Compound & Space group & Case & Method & Remark & Result \\
\hline
LiYRhSb & F-43m & - & optB88-vdW & without LO-TO splitting & ω$_{max}$(Γ) 318 cm^-1 \\
GaAl$_2$N$_3$ & Imm2 & -1% equibiaxial strain in (001) & PBEsol & - & mean atomic volume 10.7 Å³/atom \\
Mg3Hf2ZrO9 & Cmmm & - & SevenNet-l3i5 (machine-learned potential) & - & lowest q = 0 optical phonon frequency ν$_{opt}$ (minus sign if imaginary) -292.4 cm^-1 \\
Au$_3$Al & P4/mmm & - & r2SCAN & without LO-TO splitting & ω$_{max}$(Γ) 160 cm^-1 \\